optB88-vdW gives V3Mo3Pd2 (R32) (remark: doubtful: it includes the strain energy of another functional's geometry) an enthalpy of formation of 0.0 eV/atom.